We ran HSE06 on the (10-12) surface of MoN2 (P63/mmc) (ending in MoN2 over MoN2, from the bulk band edges) and found that its ionisation energy is 5.22 eV.
We ran r2SCAN on orthorhombic Ag3Sn (0 0 1) (outermost layer AgSn, subsurface 2 Ag) and found that its work function is 4.35 eV.
When a gallium antisite on the copper site in AgCuGa2O4 (P-6m2, no. 187) is calculated with r2SCAN with HSE06 band edges (remark: further charges may be stable), the number of unpaired electrons per defect of charge +2 is 0.00, the number of unpaired electrons per defect of charge +1 is 1 and the number of unpaired electrons per defect of charge 0 is 0.00.
When a molybdenum antisite on the tellurium site in CdMoTeO6 (P-42_1m, no. 113) is calculated with r2SCAN+rVV10 with HSE06 band edges (remark: further charges may be stable), the (+1/+2) CTL above the VBM is 2.38 eV, the (+1/+2) CTL below the CBM is 1.94 eV, the (0/+1) CTL above the VBM is 2.94 eV, the (0/+1) CTL below the CBM is 1.38 eV, the (-1/0) CTL above the VBM is 3.37 eV and the (-1/0) CTL below the CBM is 0.96 eV.
When interstitial hydrogen (H(i)) diffusion in β-Si3N4 (1- charge state) is calculated with HSE06 (remark: this method missed its lab check), the barrier height for migration in the [0 0 1] direction is 0.78 eV.
We ran r2SCAN on a neutral Sn vacancy in Y3RuAl3Sn2 (P-62m) (Sn-rich) and found that its unrelaxed formation energy E_f is 2.54 eV and its total magnetic moment change ΔM is 0.0 Bohr magnetons.
When HfRhCu2 (1 0 1) (I4/mmm, no. 139) (outermost layer Hf, subsurface Cu) is calculated with r2SCAN, the work function is 3.23 eV.
We ran r2SCAN+rVV10 on a random substitutional alloy of HfxMo1−xS2 (x = 0.762) (P-3m1, no. 164) and found that its V/N is 21.5 Å3/atom.